Simulation summary

1. YAgPd6O8 (Pm-3): r²SCAN reflectivity at 450 nm 35 %, reflectivity at 550 nm 35 %, reflectivity at 633 nm 41 %, reflectivity at 650 nm 43 %
2. MgRh2PtB (P4/mmm): r²SCAN reflectivity at 450 nm 62 %, reflectivity at 550 nm 60 %, reflectivity at 633 nm 60 %, reflectivity at 650 nm 61 %
3. GaNi4Zr2Sb (P-3m1): r²SCAN reflectivity at 450 nm 51 %, reflectivity at 550 nm 48 %, reflectivity at 633 nm 45 %, reflectivity at 650 nm 45 %
4. TbCuSi (P63/mmc): r²SCAN reflectivity at 450 nm 30 %, reflectivity at 550 nm 46 %, reflectivity at 633 nm 61 %, reflectivity at 650 nm 61 %